First-principles data

4H-SiC, fluorine–boron complex (Fᵢ–B_{C}), 4H polytype, charge +1, spin 1/2, on the quasi-cubic site of C, about Cs symmetry, nucleus: C with 4 Si at 1.87 to 1.92 Å, 3.15 Å from the atom with the most spin, mean of 2 alike; PBEsol on HSE06 geometries; isotropic HFCC for ¹³C: 1.33 MHz; b(¹³C) (where A∥ = a + 2b): 3.73 MHz; atomic spin population (Voronoi partitioning): 0.032 electrons
C (space group Fd-3m), Al on C's site, charge +1, spin 1, about C3v symmetry, nucleus: C with 4 C at 1.50 to 1.56 Å, 1.5 Å from the atom with the most spin, mean of 6 alike; r2SCAN on HSE06 geometries (remark: probably depends on the cell's size; in a test radical the isotropic part was over 25% off the all-electron value); isotropic HFCC for ¹³C: -2.12 MHz; b(¹³C) (where A∥ = a + 2b): 1.57 MHz